Calculated properties

## Na3Er2TmO6 in C2/m, no. 12
DFT-r2SCAN results
remark: 4f levels left out
energy above the ground-state hull: 5 meV atom⁻¹
ρ: 6.95 g/cm³